## bare Cu2O(111), ordered monolayer of the thiol C6H5F9S (R-SH → RS* + H*, R = 1H,1H,2H,2H-perfluorohexyl, H* on a surface anion), 3.23 molecules per nm², 1 per cell
r2SCAN+rVV10 on rev-vdW-DF2 geometries results
remark: not checked against measurements; a non-stoichiometric surface may be more stable; includes a rearrangement of the surface
monolayer formation energy per molecule from the uncoated substrate and the vapor (negative values favorable): -2.46 eV

## clean (001) surface of monoclinic WO<sub>3</sub>, ordered monolayer of the thiol C6H5F9S (R-SH → RS* + H*, R = 1H,1H,2H,2H-perfluorohexyl, H* on a surface anion), coverage 3.69 molecules nm⁻², 2 per surface cell
r2SCAN+rVV10 on rev-vdW-DF2 geometries results
remark: not checked against measurements; protons moved, so the layer isn't quite the equation's product
monolayer formation energy per molecule from the uncoated substrate and the vapor (negative values favorable): -1.50 eV

## clean (100) facet of TiN, ordered monolayer of the carboxylic acid C13H10O2 (R-COOH → RCOO* + ½ H2, R = biphenyl-4-yl), coverage 3.2 molecules nm⁻², 2 per surface cell
optB88-vdW on rev-vdW-DF2 geometries results
remark: not checked against measurements
monolayer formation energy per molecule from the uncoated substrate and the vapor (negative values favorable): -3.21 eV

## hydroxylated α-Al2O3(0001), with 15.3 bridging OH per nm², ordered monolayer of the aminosilane C12H29NSi (O-H* + R-SiMe2(NMe2) → O-SiMe2R* + HNMe2, R = octyl), 2.04 molecules per nm², 2 per cell
optB88-vdW on rev-vdW-DF2 geometries results
remark: not checked against measurements
monolayer formation energy per molecule from the uncoated substrate and the vapor (negative values favorable): -1.11 eV